Calculated properties

Formula	Symmetry	Method	Remark	Energy of mixing from TaAlCo4 and TaAlCu4 in the F-43m structure [meV/atom]
AlCo<sub>2</sub>Cu<sub>2</sub>Ta	Imm2	WC	doubtful: it includes the strain energy of another functional's geometry	-0.814